Computed values

According to r²SCAN+rVV10 with HSE06 band edges, 1L HfSe2 supported on PdBi2 (remark: this method failed a lab check: a barrier's change between two contacts, against spectra) has a Schottky barrier Φ_n of 0.204 eV and a Schottky barrier Φ_p of 0.932 eV.

According to r²SCAN+rVV10 with HSE06 band edges, Cmcm TiSi2(010) on a Pnma SnSe(100) substrate (remark: this method failed a lab check: a barrier's change between two metals on one substrate) has a Schottky barrier Φ_n of -0.0665 eV and a Schottky barrier Φ_p of 1.05 eV.

At the r²SCAN+rVV10 with HSE06 band edges level, Fm-3m Al(111) on a Fm-3m CdO(100) substrate (remark: this method failed a lab check: a barrier's change between two metals on one substrate) shows a Schottky barrier Φ_n of -1.53 eV and a Schottky barrier Φ_p of 2.41 eV.

As measured, Fe on MgO has a Schottky barrier for electrons of 3.83 eV (from measured valence offset and MgO gap 7.83 eV, XPS core-level). According to r²SCAN+rVV10 with HSE06 band edges, Fe(110) in contact with rock salt-type MgO(001) has a Schottky barrier Φ_n of 3.23 eV.

At the r²SCAN+rVV10 with HSE06 band edges level, Im-3m W(110) on an Ia-3 Sc2O3(110) substrate (remark: this method failed a lab check: a barrier's change between two metals on one substrate) shows a Schottky barrier Φ_n of 1.57 eV and a Schottky barrier Φ_p of 4.12 eV.

At the r²SCAN+rVV10 with HSE06 band edges level, C2/m CuAl(001) on a F-43m ZnTe(100) substrate, fit 2 (remark: this method failed a lab check: a barrier's change between two metals on one substrate) shows a Schottky barrier Φ_n of 1.29 eV and a Schottky barrier Φ_p of 0.743 eV.

According to r²SCAN with HSE06 band edges, a WC contact to CdSe(0001) (remark: this method failed a lab check: a barrier's change between two contacts on one III–V crystal; this method failed a lab check: a barrier's change between two nitrides or other such compounds on Si or Ge) has a Schottky barrier Φ_n of -1.00 eV and a Schottky barrier Φ_p of 2.42 eV.

At the r²SCAN+rVV10 with HSE06 band edges level, Fm-3m Co2FeAl(111) on a Fd-3m C(111) substrate, fit 2 (remark: this method failed a lab check: a barrier's change between two metals on one substrate) shows a Schottky barrier Φ_n of 3.99 eV and a Schottky barrier Φ_p of 1.32 eV.

According to r²SCAN+rVV10 with HSE06 band edges, P4_132 Ta3Al2C(100) on a P6_3mc CdS(11-20) substrate (remark: this method failed a lab check: a barrier's change between two metals on one substrate) has a Schottky barrier Φ_n of 0.416 eV and a Schottky barrier Φ_p of 1.78 eV.

According to r²SCAN+rVV10 with HSE06 band edges, monolayer SnO on Ca2N (remark: the sheet didn't stay whole; this method failed a lab check: a barrier's change between two contacts, against spectra) has a Schottky barrier Φ_n of 1.61 eV and a Schottky barrier Φ_p of 2.38 eV.

According to r²SCAN with HSE06 band edges, Pd2Si on BAs(001) (remark: this method failed a lab check: a barrier's change between two contacts on one III–V crystal; this method failed a lab check: a barrier's change between two nitrides or other such compounds on Si or Ge) has a Schottky barrier Φ_n of 1.54 eV and a Schottky barrier Φ_p of 0.221 eV.

According to r²SCAN with HSE06 band edges, a NiSb contact to ZnS(001) (remark: this method failed a lab check: a barrier's change between two contacts on one III–V crystal; this method failed a lab check: a barrier's change between two nitrides or other such compounds on Si or Ge) has a Schottky barrier Φ_n of 1.71 eV and a Schottky barrier Φ_p of 1.65 eV.

At the r²SCAN+rVV10 with HSE06 band edges level, P6_3/mmc Hf(0001) on a Pm-3m BaSnO3(100) substrate, fit 3 (remark: this method failed a lab check: a barrier's change between two metals on one substrate) shows a Schottky barrier Φ_n of -0.815 eV and a Schottky barrier Φ_p of 3.40 eV.

At the r²SCAN+rVV10 with HSE06 band edges level, Pm-3m FeRh(100) on a Fm-3m CaSe(100) substrate (remark: this method failed a lab check: a barrier's change between two metals on one substrate) shows a Schottky barrier Φ_n of 0.658 eV and a Schottky barrier Φ_p of 2.19 eV.

At the r²SCAN with hybrid band edges level, an a-AlSmO3/GaN gate stack (remark: a learned potential made the glass; this method failed a lab check: barrier for electrons; 4f levels left out) shows a conduction band offset of AlSmO3 with respect to GaN of 1.91 eV.

At the r²SCAN+rVV10 with HSE06 band edges level, Cmcm YGe3(001) on a P6_3/mmc K3Sb(0001) substrate (remark: this method failed a lab check: a barrier's change between two metals on one substrate) shows a Schottky barrier Φ_n of 0.0356 eV and a Schottky barrier Φ_p of 0.833 eV.